Task: estimate the rev-vdW-DF2 result for WHfS4 [P-6m2] ((0001)-plane biaxial strain: +0.8%).
Answer: volume 20 Å³/atom

Task: estimate the PBEsol result for Ge2SbScTe5 [P3m1].
Answer: hole mass (harmonic mean over directions) 0.130 m_e

Q: What does PBE+D3(BJ) give for Sn2S3Se [P3m1] ((0001)-plane biaxial strain: +1%)?
A: The calculated band gap is 0.7 eV.

Q: What does optB88-vdW give for InGaPAs [P3m1]?
A: The calculated band gap is 0.0 eV.

Q: What does revPBE+D3(BJ) give for GeHg2SnO5 [P3m1]?
A: The density of states within about 0.2 eV of the Fermi level is 0.175 states/eV per atom.

As measured, unstrained PdCo (Fm-3m) has a saturation moment per atom of 1.16 μB (extrapolated to 0 K and infinite field, magnetic induction).
Q: What does PBE give for PdCo [P-3m1] ((0001) in-plane biaxial strain of -3%, no out-of-plane cell relaxation) (remark: not the ground state)?
A: The net moment is 0.0 μB/atom.

Q: What does r²SCAN give for SnWO5 [Cm] (remark: doubtful)?
A: The hole mass (harmonic mean over directions) is 5.486 m_e.

Q: What does vdW-DF-cx give for Rb2WHgF6 [Fm-3m] (remark: doubtful: it includes the strain energy of another functional's geometry)?
A: The energy of formation is -2.3 eV/atom.

Task: estimate the r²SCAN result for SrAuAs [P63/mmc] (+3% biaxial strain in the (10-10) plane, other dimensions held).
Answer: energy relative to the unstrained cell 18.21 meV/atom and mean in-plane stress, positive in tension 3.653 GPa

Task: estimate the PBEsol+U result for Sc3NO3 [R-3m].
Answer: calculated smallest direct gap 1.830 eV

Task: estimate the PBE result for wurtzite ZnS [P63mc] (-1.2% biaxial strain in the (11-20) plane).
Answer: strain normal to the (11-20) plane 0.999 %

Task: estimate the PET-OMat-S (machine-learned potential) result for CsV2P2 [I4/mmm].
Answer: lowest optical phonon at the zone centre (negative if imaginary) 60.38 cm⁻¹

Q: What does PBE give for WVO4 [Cmmm] ([100] axis strained by +2.4%, remaining dimensions unchanged)?
A: The density of states within about 0.2 eV of the Fermi level is 0.430 states/eV per atom, the spin polarisation near the Fermi level is 59.87 %, the largest spin moment on one atom is 1.700 μB, the energy relative to the unstrained cell is 10.24 meV/atom and the uniaxial stress, positive in tension is 12.81 GPa.

Q: What does r²SCAN give for Zr3Si5C8 [P-4]?
A: The hole mass (harmonic mean over directions) is 0.817 m_e.

Q: What does r²SCAN give for Hf2ZrTi2N5 [Imm2] ((100)-plane biaxial strain: +1.6%)?
A: The lattice constant a is 3.108 Å, the lattice constant b is 4.511 Å, the lattice constant c is 15.93 Å, the density is 9.129 g/cm³, the mean distance to the nearest neighbour is 2.206 Å and the shortest distance from Ti to its first shell of neighbours is 2.187 Å.

Q: What does PET-OMat-S (machine-learned potential) give for rubidium telluride [Fm-3m]?
A: The shear modulus (Hill average) is 5.58 GPa, the Young's modulus (Hill average) is 14.45 GPa, the elastic constant C11 is 20.28 GPa, the elastic constant C12 is 7.37 GPa, the elastic constant C44 is 5.07 GPa and the Poisson's ratio (Hill average) is 0.294.